First-principles data

With PET-OMat-S (machine-learned potential), we obtain for GaAlSbBi (P3m1, No. 156) (remark: without LO-TO splitting) a highest-frequency Γ mode without LO–TO splitting of 293 cm-1.
Calculations on InAlAsBi (R3m) with SevenNet-l3i5 (machine-learned potential) (remark: without LO-TO splitting) yield a highest-frequency Γ mode without LO–TO splitting of 286 cm-1.
Calculations on BaAl2 (P4/nmm, No. 129) with GGA-PBEsol (remark: without LO-TO splitting) yield a highest-frequency Γ mode without LO–TO splitting of 287 cm-1.
With SevenNet-0 (machine-learned potential), we obtain for ScBSF4 (F-43m, No. 216) (remark: without LO-TO splitting) a highest-frequency Γ mode without LO–TO splitting of 1016 cm-1.
Calculations on SnTeO4 (Cmmm, No. 65) with PBE+D3(BJ) (remark: without LO-TO splitting) yield a highest-frequency Γ mode without LO–TO splitting of 643 cm-1.
With MACE-MPA-0 (machine-learned potential), we obtain for HfNbC2 (P4/mmm, No. 123) (remark: without LO-TO splitting) a highest-frequency Γ mode without LO–TO splitting of 589 cm-1.
Calculations on Li3PS4 (I-42m, No. 121) (uniaxial strain ε = +1% along [110]) with PET-OMat-S (machine-learned potential) (remark: without LO-TO splitting) yield a highest-frequency Γ mode without LO–TO splitting of 515 cm-1.
With MACE-MPA-0+D3(BJ) (machine-learned potential), we obtain for ScTaO4 (P-4m2, No. 115) (remark: without LO-TO splitting) a highest-frequency Γ mode without LO–TO splitting of 661 cm-1.
With GFN1-xTB (tight binding), we obtain for WNbS3Se (Cm) (remark: without LO-TO splitting) a highest-frequency Γ mode without LO–TO splitting of 398 cm-1.
Calculations on HfZr5N6 (P2/m, No. 10) with PET-OMat-S (machine-learned potential) (remark: without LO-TO splitting) yield a highest-frequency Γ mode without LO–TO splitting of 495 cm-1.
With PET-OMat-S (machine-learned potential), we obtain for MgAl (R-3m) (-3% uniaxial strain along [1-100]) (remark: without LO-TO splitting) a highest-frequency Γ mode without LO–TO splitting of 286 cm-1.
Calculations on AlNbO4 (I-4m2, No. 119) with GGA-PBEsol (remark: without LO-TO splitting) yield a highest-frequency Γ mode without LO–TO splitting of 699 cm-1.